Crystal & System & Functional & Remark & Result \\
\hline
the reaction CH3CH2OH* → CH3CHOH* + H* on Ir(111) precovered with 7.8 CO per nm² & 1.03 nm² cell & rev-vdW-DF2 & not checked against measurements; the layer rearranges into a higher form than its reference, and a lower one may exist & surface reaction energy ΔE, each adsorbate in its own cell 0.17 eV \\
*N2H4 + *F → *NH2NH + *HF on Pt(111) & - & rev-vdW-DF2 & not checked against measurements & surface reaction energy ΔE, each adsorbate in its own cell -0.52 eV \\
Si2H6* → 2 SiH3* reaction on the silicon-terminated (111) surface of the C54 polymorph of TiSi2 carrying 1.7 C6H6 nm⁻² & 1.82 nm² of surface per periodic cell & RPBE//rev-vdW-DF2 & not checked against measurements; an adsorbed state may be short-lived; it may split as it lands & surface reaction energy ΔE, each adsorbate in its own cell -0.17 eV \\
bare Co(0001) & reaction WF6 → WF5* + F* (dissociative adsorption), 0.84 nm² cell & r2SCAN+rVV10 & not checked against measurements & energy of the product relative to the separated reactants -0.95 eV; reaction energy for the lowest-energy site found, from separated reactants to product -1.27 eV \\